Q: What does r2SCAN give for anatase TiO2 (I41/amd) with W at 6.25% of the Ti positions and a dopant density of 1.8 × 10²¹ /cm³ (periodic arrangement of neutral dopant atoms, cell size and shape as in the undoped r2SCAN bulk) (remark: not checked against measurements)?
A: The mean linear lattice strain if the cell were freed is 0.242 %, the lattice strain along c if the cell were freed is -0.528 %, the lattice strain perpendicular to c if the cell were freed is 0.627 %, the linear lattice strain per dopant density is 1.32 Å³ and the calculated change in the band gap from the dopants' lattice strain alone is -0.055 eV.

Q: What does r2SCAN give for AlN (P63mc) with Sb on 2.78% of the N sites (1.3×10²¹ cm⁻³) (periodic array of neutral dopants, at the undoped r2SCAN lattice) (remark: not checked against measurements)?
A: The mean linear lattice strain if the cell were freed is 1.116 %, the lattice strain along c if the cell were freed is 1.032 %, the lattice strain perpendicular to c if the cell were freed is 1.158 %, the linear lattice strain per dopant density is 8.36 Å³ and the calculated change in the band gap from the dopants' lattice strain alone is -0.313 eV.

Task: estimate the r2SCAN result for AlSb (space group F-43m) doped with 2.7×10²⁰ cm⁻³ Sn occupying 1.56% of the Al sublattice (neutral dopants in a periodic supercell, undoped r2SCAN+rVV10 lattice parameters) (remark: not checked against measurements).
Answer: mean linear lattice strain if the cell were freed 0.121 %, linear lattice strain per dopant density 4.53 Å³ and calculated change in the band gap from the dopants' lattice strain alone 0.005 eV

Q: What does r2SCAN give for CdTe (space group F-43m) doped with 4.5×10²⁰ cm⁻³ As occupying 3.12% of the Te sublattice (neutral dopants in a periodic supercell, undoped r2SCAN+rVV10 lattice parameters) (remark: not checked against measurements)?
A: The mean linear lattice strain if the cell were freed is -0.246 %, the linear lattice strain per dopant density is -5.45 Å³ and the calculated change in the band gap from the dopants' lattice strain alone is 0.024 eV.